{"formula": "Sc3Mg2In", "sg": "P-3m1", "xc": "a learned potential, on a structure that the potential relaxed and DFT didn't", "volume after relaxation with a machine-learning interatomic potential instead of DFT [A^3/atom]": 22.30, "formation energy from a machine-learning potential on its own relaxed structure without DFT relaxation [eV/atom]": -0.239, "ML-potential decomposition energy (negative if stable, structure relaxed by the potential and not by DFT) [meV/atom]": 1}
{"formula": "Na4In2H", "sg": "Cmmm", "xc": "a learned potential, on a structure that the potential relaxed and DFT didn't", "volume after relaxation with a machine-learning interatomic potential instead of DFT [A^3/atom]": 23.48, "formation energy from a machine-learning potential on its own relaxed structure without DFT relaxation [eV/atom]": -0.129, "ML-potential decomposition energy (negative if stable, structure relaxed by the potential and not by DFT) [meV/atom]": 48}